Computed values

Within DD-RSH-CAM, the Er_Nb defect in rhombohedral LiNbO3 [No. 161] (remark: this charge state isn't settled) is found to have a shortest Er–O bond length, q = +4 of 2.06 angstrom, an erbium displacement from the lattice site in the +4 charge state of 0.40 angstrom, a shortest Er–O bond length, q = +3 of 2.08 angstrom, an erbium displacement from the lattice site in the +3 charge state of 0.34 angstrom, a shortest Er–O bond length, q = +2 of 2.09 angstrom and an erbium displacement from the lattice site in the +2 charge state of 0.27 angstrom.